clean monoclinic HfO₂(001) surface, surface O atom (bonded to Hf, and to O of the adsorbate; 0.1 Å below the adsorbate-free surface's top heavy atom) beside intact adsorbed RuO4, surface coverage 0.95 nm⁻²
functional: r²SCAN+rVV10
remark: the surface is metastable, as it has a lower form; a bond of the surface opens
O-Hf bond distance: 2.11 angstrom
d(O_surf–O_ads): 1.43 angstrom